Calculated properties

crystal	space group	system	theory	strain energy [meV per atom]	⟨σ∥⟩ (tension positive) [GPa]
MnNi₆O₈	R3̄m	+1% biaxial strain in the (0001) plane	PET-OMat-S (machine-learned potential)	1.864	2.918
bismuth disulfide (BiS₂)	C2/m	+2% biaxial strain in the (001) plane, other dimensions held	PBE+D3	7.186	2.237